According to r²SCAN+rVV10, a shorted metal-ferroelectric-metal structure of Pca2_1 Hf0.5Zr0.5O2(001) with Mo(110) as top and bottom electrodes (8 cation planes thick, ordered alloy, bcc Mo strained to fit the film, abrupt single-domain model, polarization counted from cubic fluorite, with 1/2 O removed and 1/2 F added for each outermost cation at its top interface, polarized toward the top interface) (remark: not checked against measurements) has a change in electron barrier height at the top interface relative to the stoichiometric interface of 0.12 eV.

According to RPBE on r²SCAN+rVV10 geometries, a shorted capacitor of polar (Pca21) Hf0.5Zr0.5O2 (111) between Ru(0001) electrodes (6 cation planes thick, ordered alloy, hcp Ru strained to fit the film, abrupt single-domain model, polarization counted from cubic fluorite, with Nb in place of all the outermost cations and 1/2 O added for each outermost cation at its top interface, polarized away from the top interface) (remark: not checked against measurements) has a change in electron barrier height at the top interface relative to the stoichiometric interface of -0.34 eV.

According to TASK on r²SCAN+rVV10 geometries, a shorted capacitor of polar (Pca21) Hf0.5Zr0.5O2 (001) between W(110) electrodes (8 cation planes thick, ordered alloy, bcc W strained to fit the film, abrupt single-domain model, polarization counted from cubic fluorite, with Y in place of all the outermost cations and 1/2 O removed for each outermost cation at its top interface, polarized toward the top interface) (remark: not checked against measurements) has a change in electron barrier height at the top interface relative to the stoichiometric interface of -1.04 eV.